Simulation summary

* CuGaTe$_2$ (copper gallium telluride) in No. 141: r2SCAN energy of formation -0.1 eV/atom; vs observed: CuGaTe2 (I-42d): formation enthalpy = -168.2 kJ/mol